Calculated properties

Task: estimate the r2SCAN+rVV10 result for RuNF2 in C2/c, No. 15.
Answer: volume 11 Å³ per atom

Q: What does r2SCAN+rVV10 give for Bi2SiSe5 in Cmc2_1, No. 36?
A: The volume is 30 Å³ per atom.

Q: What does r2SCAN meta-GGA give for Ni3AlSn in C2/m, No. 12?
A: The volume is 13 Å³ per atom.

Task: estimate the r2SCAN meta-GGA result for Ba2Si(BF4)2F6 in C2/m, No. 12.
Answer: volume 13 Å³ per atom

Task: estimate the r2SCAN+U+rVV10 result for Fe3(PO4)(OH)6·3H2O in C2/m, No. 12.
Answer: volume 9 Å³ per atom

Q: What does r2SCAN+rVV10 give for Ta2SiO7 in Cccm, No. 66?
A: The volume is 14 Å³ per atom.

Task: estimate the r2SCAN+rVV10 result for AuRe3Se4 in P-1, No. 2.
Answer: volume 21 Å³ per atom

Task: estimate the r2SCAN+rVV10 result for La2Sn2O5 in P2_1/m, No. 11.
Answer: volume 17 Å³ per atom

Task: estimate the r2SCAN meta-GGA result for P8Se3S17 in C2, No. 5.
Answer: volume 26 Å³ per atom

Task: estimate the r2SCAN meta-GGA result for Ga7C in C2/m, No. 12.
Answer: volume 19 Å³ per atom

Task: estimate the r2SCAN meta-GGA result for NbFe2Au7 in C2/m.
Answer: volume 17 Å³ per atom

Q: What does r2SCAN+rVV10 give for Sn5W8O22 in P6_3/m, No. 176 (ISPIN = 1)?
A: The volume is 14 Å³ per atom.

Task: estimate the r2SCAN meta-GGA result for Cs3AgO in Pm-3m, No. 221.
Answer: volume 40 Å³ per atom

Task: estimate the r2SCAN+U+rVV10 result for Mn2HfSi2O9 in Cm, No. 8.
Answer: volume 12 Å³ per atom

Q: What does r2SCAN+rVV10 give for MoAu3P2 in P2_1, No. 4?
A: The volume is 16 Å³ per atom.

Q: What does r2SCAN+U give for ScV3O6 in P1, No. 1?
A: The volume is 11 Å³ per atom.